Computed values

## tetragonal CoPt (101)/rhombohedral KNdTe2 (0001) stack
r²SCAN+rVV10 with HSE06 band edges results
remark: this method failed a lab check: a barrier's change between two metals on one substrate; 4f levels left out
electron barrier: 1.76 eV
hole barrier: -0.174 eV

## cubic LaSn3 (110)/cubic ZrOS (110) stack
r²SCAN+rVV10 with HSE06 band edges results
remark: this method failed a lab check: a barrier's change between two metals on one substrate
electron barrier: 0.536 eV
hole barrier: 2.95 eV